crystal	system	method	remark	activation energy Ea (reference: reactants adsorbed separately) [eV]
step ZrCl₄* + H* -> ZrCl₃* + HCl* over Al-terminated D0₂₃ ZrAl₃(110)	-	RPBE//rev-vdW-DF2	-	2.30
the reaction TiBr4* + SiCl3* → TiBr3* + SiBrCl3* on Si/Ti-terminated C54-TiSi2(131) (axes a < b < c)	-	RPBE//rev-vdW-DF2	further bonds break past the saddle; the top lies below the separated reactants or products	0.52
MoO₂I₂* + Al* → MoO₂I* + AlI* over Mo(110) at an Al precoverage of 14.3 per nm²	1.12 nm² cell	optB88-vdW//rev-vdW-DF2	the same calculation in rev-vdW-DF2 missed its lab check on clean surfaces' barriers; it may split as it lands; only an estimate, as no saddle converged	0.56
reaction Rh(EtCp)(chd)* + O* → Rh(EtCp)* + cyclo[CH(O)CHCH2CH2CHCH]* on Rh(100)	chd: 1,3-cyclohexadiene	rev-vdW-DF2	this method missed its lab check; the path may rise further; only an estimate, as no saddle converged	0.58
the reaction IrCl3* + Si* → IrCl2* + SiCl* on Ir(111) precovered with 7.8 Si per nm²	1.03 nm² cell	optB88-vdW//rev-vdW-DF2	the same calculation in rev-vdW-DF2 missed its lab check on clean surfaces' barriers; the surface itself rearranges; a pose with a barely broken bond is lower; an adsorbed state may be short-lived; it may split as it lands; only an estimate, as no saddle converged; the top lies below the separated reactants or products	-0.17